compound, symmetry, system, method, result
Co2FeSi, "Fm-3m, no. 225", "hafnium replacing iron (Hf_{Fe}), 1/8 substitution", DFT-PBEsol, density of states within about 0.4 eV of the Fermi level 1.033 states/eV per atom; spin polarisation near the Fermi level -61.97 %; net spin moment of the cell 37.78 μB; largest spin moment on one atom 2.750 μB
Mn2CoNi5, "P4/mmm, no. 123", "silver replacing manganese (Ag_{Mn}) (next to 12 Ni), 1/8 substitution", DFT-PBEsol, density of states within about 0.4 eV of the Fermi level 1.377 states/eV per atom; spin polarisation near the Fermi level 14.59 %; net spin moment of the cell 31.53 μB; largest spin moment on one atom 3.001 μB
UOSe, "P4/nmm, no. 129", "neutral uranium-site vacancy (V_{U}), 24-atom supercell", DFT-PBEsol, mean outward shift of the defect site's first shell of neighbours 0.192 Å; largest shift of a host atom 0.192 Å
Au6Sn2Bi(001) surface, "C2/c, no. 15", thickness t = 3.5 Å, DFT-r2SCAN, work function 4.45 eV
TmZnSn2, "P4/nmm, no. 129", -, DFT-r2SCAN, volume 23.2 Å³ per atom
NbVW2, F-43m, "neutral V vacancy, 32-atom cell", LAK, density of states within about 0.4 eV of the Fermi level 0.803 states/eV per atom
TiVRhGa, F-43m, "(110) surface, 4.3 Å film", r2SCAN+D3(BJ)-ATM, magnetic moment 0.77 μB per atom
TlNbOBr4, "C2, no. 5", -, r2SCAN+rVV10, mean spacing of the layers 6.225 Å